Calculated properties

| Crystal | Symmetry | Theory | Result |
|---|---|---|---|
| RhCu$_4$Al$_5$ | P4/m, No. 83 | GGA-PBEsol | elastic stiffness constant C$_{33}$ 193.9 GPa; elastic stiffness constant C$_{44}$ 107.5 GPa; ν$_{VRH}$ 0.308; aggregate compressional wave velocity V$_P$ 6.086 km s⁻¹; polycrystalline transverse sound velocity 3.203 km s⁻¹; Debye temperature from elastic constants 454.4 K |
| Hf$_3$S$_3$Se$_2$Te | P3m1, No. 156 | rVV10 | elastic stiffness constant C$_{33}$ 42.78 GPa; elastic stiffness constant C$_{44}$ 10.28 GPa; ν$_{VRH}$ 0.241 |
| KCdP | P$\bar{6}$m2, No. 187 | GGA-PBEsol | elastic stiffness constant C$_{33}$ 37.99 GPa; elastic stiffness constant C$_{44}$ 10.67 GPa; ν$_{VRH}$ 0.255; aggregate compressional wave velocity V$_P$ 4.021 km s⁻¹; polycrystalline transverse sound velocity 2.307 km s⁻¹; Debye temperature from elastic constants 252.4 K |
| Rh$_3$Si | I4/mcm, No. 140 | GGA-PBEsol | elastic stiffness constant C$_{33}$ 435.7 GPa; elastic stiffness constant C$_{44}$ 91.11 GPa; ν$_{VRH}$ 0.331; aggregate compressional wave velocity V$_P$ 6.164 km s⁻¹; polycrystalline transverse sound velocity 3.099 km s⁻¹; Debye temperature from elastic constants 438.3 K |
| Cr$_6$O | P$\bar{3}$1m, No. 162 | GGA-PBEsol | elastic stiffness constant C$_{33}$ 431.0 GPa; elastic stiffness constant C$_{44}$ 36.64 GPa; ν$_{VRH}$ 0.400; aggregate compressional wave velocity V$_P$ 6.903 km s⁻¹; polycrystalline transverse sound velocity 2.818 km s⁻¹; Debye temperature from elastic constants 432.5 K |
| CuPdSrGe2 | I-4m2 | HSE06 | elastic stiffness constant C$_{33}$ 126.0 GPa; elastic stiffness constant C$_{44}$ 36.37 GPa; ν$_{VRH}$ 0.310; aggregate compressional wave velocity V$_P$ 4.310 km s⁻¹; polycrystalline transverse sound velocity 2.262 km s⁻¹; Debye temperature from elastic constants 280.4 K |
| Zr4SnC2Sb | P-6m2 | GGA-PBEsol | elastic stiffness constant C$_{33}$ 245.7 GPa; elastic stiffness constant C$_{44}$ 104.4 GPa; ν$_{VRH}$ 0.282; aggregate compressional wave velocity V$_P$ 5.640 km s⁻¹; polycrystalline transverse sound velocity 3.105 km s⁻¹; Debye temperature from elastic constants 396.5 K |
| RbNaSe | P4/nmm | GAM | elastic stiffness constant C$_{33}$ 28.89 GPa; elastic stiffness constant C$_{44}$ 9.09 GPa; ν$_{VRH}$ 0.266; aggregate compressional wave velocity V$_P$ 3.178 km s⁻¹; polycrystalline transverse sound velocity 1.794 km s⁻¹; Debye temperature from elastic constants 185.1 K |